{"formula": "CHfOZr", "sg": "R3m", "case": "O-site F, 1 in 7", "xc": "DFT-PBEsol", "density of states N(E) averaged over approximately EF ± 0.4 eV [states/eV per atom]": 0.314}
{"formula": "CNNb2(010) surface", "sg": "Pmmn", "case": "4.4 Å film", "xc": "DFT-PBEsol", "average nearest-neighbour interatomic distance [Å]": 2.141, "slab thickness between the outermost nuclei [Å]": 2.417, "minimum nearest-neighbour distance [Å]": 2.090}
{"formula": "thortveitite-type In2O7Si2(110) surface", "case": "5.2 Å film", "xc": "HSE06@PBE", "ionization potential [eV]": 8.7}
{"formula": "HfWNi4 intermetallic", "case": "thin (100)-oriented layer, about 8 Å thick ({001} on the underlying tetragonal axes), with Fe for the outermost Ni", "xc": "DFT-PBEsol", "average nearest-neighbour interatomic distance [Å]": 2.505, "thickness d from the bottommost to the topmost atom [Å]": 6.558, "distance from a substituted site to the nearest host atom in the film [Å]": 2.436}
{"formula": "CdHg2Se3Te3Zn3", "sg": "P31m", "xc": "PET-OMAD-S+D3(BJ) (machine-learned potential)", "maximum zone-centre phonon frequency ω_max of the modelled cell [cm^-1]": 202.9, "energy of mixing ΔE_mix (reference states: HgZnSeTe and CdZnSeTe, both in space group P3m1) [meV/atom]": 0.186}
{"formula": "S5Se3Sn4", "case": "free-standing 2D crystal", "xc": "DFT-PBE", "remark": "doubtful", "ionization potential [eV]": 6.2}
{"formula": "strontium hafnium tantalum oxide (SrHfTa2O8)", "sg": "Cm", "xc": "LAK", "remark": "doubtful: it includes the strain energy of another functional's geometry", "formation energy from the elements [eV/atom]": -3.4}
{"formula": "half-Heusler MnPtSb", "xc": "DFT-PBEsol", "net magnetic moment μ [μB/atom]": 1.4, "measured": "saturation moment per atom = 1.32 μB (ground state)"}
{"formula": "Sc2Ge2S5", "sg": "P-3m1", "case": "sheet, 2 layers", "xc": "rev-vdW-DF2", "ionization potential [eV]": 6.2}
{"formula": "γ-GaSe", "case": "free-standing 2D crystal, 4 layers", "xc": "DFT-r2SCAN", "remark": "doubtful", "ionization potential [eV]": 5.5, "measured": "GaSe (phase not stated): ionisation energy = 5.4 eV"}
{"formula": "Al2CNTi4", "sg": "P-3m1", "xc": "DFT-PBE", "cell parameter a [Å]": 3.034, "c-axis length [Å]": 13.67}
{"formula": "potassium sodium lithium selenide (KNaLi2Se2)", "sg": "P4mm", "case": "Se-site P (site 1 of 2), under +1% of biaxial strain in the (001) plane, 25% P", "xc": "RPBE+D3", "total spin moment per cell [μ_B]": 1, "largest atomic spin magnetic moment [μ_B]": 0.249}
{"formula": "cadmium chloride (CdCl2)", "sg": "R-3m", "case": "free-standing 2D crystal, 2 layers", "xc": "SevenNet-0+D3(BJ) (machine-learned potential)", "cleaving energy [J/m^2]": 0.2}
{"formula": "Al2NAs", "sg": "P3m1", "xc": "RPBE", "calculated VBM–CBM gap [eV]": 0.0}
{"formula": "2H-Te2W", "case": "free-standing 2D crystal, 2 layers", "xc": "rev-vdW-DF2", "cleaving energy [J/m^2]": 0.4}
{"formula": "InGaZnO4", "sg": "R3m", "case": "neutral In-on-Ga antisite, 28-atom cell, from the pure elements", "xc": "DFT-PBE", "E_form [eV]": 1.3}